Simulation summary

Compound; Symmetry; System; Theory; Remark; Result
rutile germanium(IV) oxide; P42/mnm, #136; B incorporated on the Ge sublattice (B_Ge); DFT (r2SCAN); this charge state isn't settled; "nearest-neighbour distance d_NN of B (neighbour: O), charge -1 1.41 Å; B dopant offset from the lattice site at q = -1 0.91 Å"
HfSiO4; I41/amd; B on O's site; hybrid DFT (HSE06); -; "nearest-neighbour distance d_NN of B (neighbour: O), charge +1 1.59 Å; B dopant offset from the lattice site at q = +1 1.27 Å; nearest-neighbour distance d_NN of B (neighbour: Si), charge -1 1.83 Å; B dopant offset from the lattice site at q = -1 0.17 Å; nearest-neighbour distance d_NN of B (neighbour: Si), charge -2 1.82 Å; B dopant offset from the lattice site at q = -2 0.36 Å"
anatase titanium(IV) oxide; -; interstitial B atom (B_i); hybrid DFT (HSE06); -; nearest-neighbour distance d_NN of B (neighbour: O), charge +3 1.37 Å
HfZrO4 (hafnium zirconate); P-1, #2; B incorporated on the O sublattice (B_O), chemically ordered alloy, 2i lattice site, neighbour shell of 1 Hf, 2 Zr and 1 O with mean radius 2.20 Å; DFT (r2SCAN); -; "nearest-neighbour distance d_NN of B (neighbour: O), charge -1 1.55 Å; B dopant offset from the lattice site at q = -1 1.16 Å; nearest-neighbour distance d_NN of B (neighbour: Zr), charge -3 2.15 Å; B dopant offset from the lattice site at q = -3 0.87 Å"